Calculated properties

| compound | system | functional | remark | nearest-neighbour Ta–Se distance, charge state +2 [Å] | off-center displacement of Ta (charge state +2) [Å] | nearest-neighbour Ta–Se distance, charge state +1 [Å] | off-center displacement of Ta (charge state +1) [Å] | nearest-neighbour Ta–Se distance, charge state -2 [Å] | off-center displacement of Ta (charge state -2) [Å] |
|---|---|---|---|---|---|---|---|---|---|
| antimonselite (diantimony triselenide) | point defect Ta_{Sb}, Wyckoff position 4c, coordinated by 5 Se at an average distance of 2.84 Å | DD-RSH-CAM | this charge state isn't settled | 2.34 | 0.63 | 2.56 | 0.30 | 2.35 | 0.69 |